KEuPSe4 (P21/m); r²SCAN+rVV10; average Bader volume of K: 22.0 Å3; average Bader volume of Eu: 20.7 Å3; average Bader volume of P: 14.4 Å3; average Bader volume of Se: 35.5 Å3